DFT results

We ran r2SCAN meta-GGA on Y2NiIr3P4 in P-4m2 and found that its Fermi-level DOS projected onto Y 4d orbitals (per eV per Y atom) is 0.48, its Fermi-level DOS projected onto Ni 3d orbitals (per eV per Ni atom) is 0.69, its Fermi-level DOS projected onto Ir 5d orbitals (per eV per Ir atom) is 0.38 and its Fermi-level DOS projected onto P 3p orbitals (per eV per P atom) is 0.22.

When VFeTe2 in P21/c, No. 14 is calculated with r2SCAN+rVV10, the magnetic moment is 0.00 Bohr magnetons per atom.

When Ca7Cu3 in P63mc is calculated with r2SCAN meta-GGA, the average Bader volume per Ca atom is 21.6 Å^3 and the average Bader volume per Cu atom is 50.8 Å^3.

We ran r2SCAN meta-GGA on CuAuSb in P4/nmm and found that its density of states at the Fermi energy including spin-orbit interaction is 0.38 per eV per atom.

We ran r2SCAN meta-GGA on YbKSiS4 in P21, No. 4 and found that its elastic stiffness constant C44 is 9.1 GPa, its elastic stiffness constant C55 is 12.3 GPa, its elastic stiffness constant C66 is 18.8 GPa, its elastic stiffness constant C15 is -8.4 GPa, its elastic stiffness constant C25 is -0.7 GPa and its elastic stiffness constant C35 is -0.7 GPa.

When IrNb2Si2 in P4/mbm, No. 127 is calculated with r2SCAN meta-GGA, the Nb 4d electron count per atom (filled states) is 4.4, the E_F-referenced center of mass of the occupied Nb 4d partial DOS is -2.84 eV, the Ir 5d electron count per atom (filled states) is 8.0, the E_F-referenced center of mass of the occupied Ir 5d partial DOS is -3.97 eV, the Si 3p electron count per atom (filled states) is 2.8 and the E_F-referenced center of mass of the occupied Si 3p partial DOS is -4.75 eV.

When Ba2LuB2O6Cl in P21/m, No. 11 is calculated with r2SCAN shifted to the HSE06 gap, the refractive index n for 589 nm light polarised at 37° to the c axis is 1.73, the n_b(589 nm) is 1.79 and the refractive index at 589 nm for light polarized at 31° to a is 1.80.

We ran r2SCAN+U on NiMgO3 in R-3, No. 148 and found that its conduction-band density-of-states effective mass is 18 m0, its 300 K effective density of conduction-band states N_C is 2e+21 per cm³, its spacing of the two lowest CBs is 0.02 eV, its effective hole mass is 4.9 m0, its density-of-states mass m_d* for holes is 15 m0 and its effective density of states in the valence band at room temperature is 1.4e+21 per cm³.

When AcCdSbO in P4/nmm is calculated with r2SCAN shifted to the HSE06 gap, the ordinary refractive index at 589 nm is 3.79 and the refractive index at 589 nm for light polarized along c is 3.52.

When LiGaN4H8 in P21, No. 4 is calculated with r2SCAN+rVV10, the mean Bader charge on lithium atoms is 0.89 e, the mean Bader charge on gallium atoms is 1.70 e, the mean Bader charge on nitrogen atoms is -1.35 e and the mean Bader charge on hydrogen atoms is 0.35 e.

We ran r2SCAN+rVV10 on Tl3GeF7 in Cm, No. 8 and found that its CBM effective mass is 0.90 m0.

We ran r2SCAN+U on CoCaTeO5 in C2/c, No. 15 and found that its cell volume per atom is 13.1 Å^3/atom.